First-principles data

Sr2Ge3Se8 (No. 12), 2 GPa by r2SCAN (remark: doubtful: the gap is so narrow that the bands may be crossed or inverted) -> calculated minimum direct energy gap 0.120 eV
In2Ga3N3Sb2 (R3m) by PET-OMAD-S (machine-learned potential) -> mean atomic volume 18.0 Å^3/atom